According to r2SCAN+rVV10, the reaction O-H* + Hf(MeCp)2Me(OMe) → O-Hf(MeCp)2(OMe)* + CH4 (Hf(MeCp)2Me(OMe) = methoxo(methyl)bis(methylcyclopentadienyl)hafnium) on hydroxylated m-ZrO2(-111) with 4.5 × 10¹⁴ bridging OH/cm² (1.33 nm² cell) (remark: not checked against measurements; other bonds change too) has a reaction energy from the separated reactants to the adsorbed products of -3.29 eV, a ΔE, separated reactants → separated products of -3.09 eV and an energy required to desorb the gaseous product of 0.20 eV. At the rev-vdW-DF2 level, the surface reaction SiHCl2_ads → SiCl2_ads + H_ads on single-crystal Ru(0001) (remark: not checked against measurements) shows a reaction energy with each species adsorbed separately of -0.15 eV. At the optB88-vdW//rev-vdW-DF2 level, MoF_ads → Mo_ads + F_ads on the (111) surface of molybdenum (remark: this method puts whole depositions too far uphill) shows a reaction energy with each species adsorbed separately of 0.27 eV. At the optB88-vdW//rev-vdW-DF2 level, the reaction CC(O)O* → CCO* + O* on Cu(111) (remark: not checked against measurements) shows a reaction energy with each species adsorbed separately of -0.90 eV. According to rev-vdW-DF2 on r2SCAN+rVV10 geometries, the reaction Y-O + H2O → Y-OH + H-O of one molecule with one Y-O bond in amorphous Y2O3 (at one 3.91 Å bond picked for a low transition state, with the attacked Y bonded to 5 O, and the leaving O to 3 Y at angles of 81°, 89° and 136° to the bond) (remark: the same calculation in r2SCAN+rVV10 missed its lab check on reaction energies; a learned potential made the glass; other bonds change too; the search is unsure in glasses with a metal; the molecule falls apart with no barrier; the attacked bond doesn't fully break; counted from a lower form of the glass) has a reaction energy relative to the gas-phase molecule and the pristine glass (negative = exothermic) of -1.04 eV. At the optB88-vdW//rev-vdW-DF2 level, the Langmuir–Hinshelwood step Al(C2H5)(a) + H(a) → Al(a) + C2H6(a) on the Al-terminated (110) face of Al3Ti (remark: this method puts whole depositions too far uphill) shows a reaction energy with each species adsorbed separately of -0.07 eV. At the r2SCAN+rVV10//rev-vdW-DF2 level, the reaction AlH2(acac)* → AlH(acac)* + H* on Ni(111) (acac: acetylacetonate) (remark: this method puts whole depositions too far uphill; a bond is so stretched that an adsorbate may be little more than its pieces; a pose with a barely broken bond is lower) shows a reaction energy with each species adsorbed separately of -0.69 eV. According to RPBE//rev-vdW-DF2, the cleavage of the N,N'-dimethylacetamidinate ligand from AlH(Me-amd) adsorbed on Ir(111) (both fragments remaining adsorbed) (Me-amd: N,N'-dimethylacetamidinate) (remark: this method puts whole depositions too far uphill; a bond is so stretched that an adsorbate may be little more than its pieces) has a reaction energy with each species adsorbed separately of 1.26 eV. According to RPBE//rev-vdW-DF2, CH3CHC* → CH2CHC* + H* on the Si-terminated tetragonal MoSi2(112) surface (remark: not checked against measurements; the surface itself rearranges) has a reaction energy with each species adsorbed separately of -0.50 eV. According to RPBE//r2SCAN+rVV10, the etch step (*O)2ZrF2 + HF(g) + H2O(g) → (*O)ZrF3···*OH + H2O(g) (HF adding across the Zr-O back bond, with H2O as the proton's relay; once the site has reacted with 1 HF; Zr in place of the reacting Si atom; the site also has a dative bond to *OH) on hydroxylated (101) face of α-cristobalite (SiO2) bearing 4.9 Q³ silanols per nm² (1.63 nm² cell) (remark: not checked against measurements; the product is barely a minimum) has an adsorbed product complex energy with respect to the isolated reactants of -0.79 eV and a desorption energy E_des of the volatile product of 0.45 eV. According to RPBE//rev-vdW-DF2, the reaction MoCl* → Mo* + Cl* on Mo/N-terminated β-Mo2N(001) (remark: this method puts whole depositions too far uphill) has a reaction energy with each species adsorbed separately of 0.76 eV. According to RPBE//rev-vdW-DF2, SiCl* + H* → HCl* + Si* on an Si-terminated TaSi2(10-12) slab (remark: not checked against measurements) has a reaction energy with each species adsorbed separately of 1.15 eV. According to r2SCAN+rVV10, the reaction [C2H5O]* + HfCl4 → Cl* + [C2H5O]HfCl3 at a full inhibitor layer of ethanol (bound by EtOH → C2H5O* + ½ H2; 6.7 per nm²), less one molecule per cell, on bare TiN(100) (1.78 nm² cell) (remark: not checked against measurements; in the adsorbed product the ligand only bridges to the surface) has a reaction energy from the separated reactants to the adsorbed products of -1.49 eV. According to rev-vdW-DF2//r2SCAN+rVV10, the reaction Zr(NMe2)4 → C8H23N4Zr* + H* (by C-H scission; Zr(NMe2)4 = tetrakis(dimethylamido)zirconium) at a full inhibitor layer of acetylacetone (enol) (bound by Hacac → C5H7O2* + ½ H2; 2.7 per nm²) on clean W(110) (1.48 nm² cell) (remark: not checked against measurements; a product has no bond to the surface, and might desorb) has a reaction energy from the separated reactants to the adsorbed products of 0.49 eV. At the optB88-vdW//rev-vdW-DF2 level, MoOCl4(a) → MoOCl3(a) + Cl(a) on the Si-terminated (110) face of Mo3Si (remark: this method puts whole depositions too far uphill) shows a reaction energy with each species adsorbed separately of -0.39 eV. At the optB88-vdW//rev-vdW-DF2 level, the reaction C2* → 2 C* on N-terminated ε-TaN(10-11) (remark: not checked against measurements) shows a reaction energy with each species adsorbed separately of 1.01 eV. According to rev-vdW-DF2, dissociation of adsorbed CH into adsorbed C and H atoms on the Al/Sc-terminated Al3Sc(111) surface (remark: not checked against measurements; an adsorbed atom has sunk below the surface) has a reaction energy with each species adsorbed separately of -0.41 eV. At the HSE06-D3(BJ)//r2SCAN+rVV10 level, the reaction Mo(MeCp)(CO)2(NO) → Mo(MeCp)(CO)(NO)* + CO (Mo(MeCp)(CO)2(NO) = dicarbonyl(methylcyclopentadienyl)(nitrosyl)molybdenum) on amorphous Si3N4 with surface densities of 4.3 NH2 and 4.3 NH per nm² (1.16 nm² cell) (remark: not checked against measurements; its edge-sharing tetrahedra may be unusually reactive; one patch of a glass that a learned potential made; the slab has a lower form) shows a reaction energy from the separated reactants to the adsorbed products of -0.21 eV, a ΔE, separated reactants → separated products of -0.01 eV and an energy required to desorb the gaseous product of 0.20 eV. At the RPBE//r2SCAN+rVV10 level, the etch step (*Si)SiH3 + H(g) → *Si• + SiH4(g) (H• breaking the last Si-Si back bond; once the site has reacted with 2 H2) on Si(111), with one H on each top Si atom (1.15 nm² cell) (remark: not checked against measurements) shows an E_rxn, isolated reactants to isolated products of -2.26 eV. At the rev-vdW-DF2 level, the reaction Ni(Cp)* → Ni(cyclo[CCHCHCHCH])* + H* on Ni/Si-terminated NiSi(010) (axes b < a < c) (remark: this method puts whole depositions too far uphill) shows a reaction energy with each species adsorbed separately of 0.23 eV. According to optB88-vdW//rev-vdW-DF2, the reaction star-C4* → CCC* + C* on Al/Ni-terminated NiAl(110) (star-C4: three bare carbon atoms around a fourth) (remark: not checked against measurements) has a reaction energy with each species adsorbed separately of -1.27 eV. According to rev-vdW-DF2, CH2* + O* -> CH* + OH* on Rh (211) (remark: not checked against measurements) has a reaction energy with each species adsorbed separately of -0.66 eV. According to rev-vdW-DF2//r2SCAN+rVV10, the reaction SiCl3* → SiCl2* + Cl* (decomposition of an adsorbed fragment; the group's Cl moves to a surface Si atom that is two bonds from its site, and its Si atom bonds to a surface Ge atom that is two bonds from its site) at the two atoms of one dimer (Si-SiCl3 and Si-Cl) on otherwise adsorbate-free Si0.5Ge0.5(001) 2×1 surface, epitaxially strained to Si (−2.0%) (2.36 nm² cell) (remark: not checked against measurements; one random arrangement of the alloy; the reference surface relaxed to a lower form) has a ΔE to the best-site product found of -0.14 eV. According to rev-vdW-DF2, the surface reaction HCN_ads → CH_ads + N_ads on single-crystal Co(0001) (remark: not checked against measurements) has a reaction energy with each species adsorbed separately of -0.03 eV.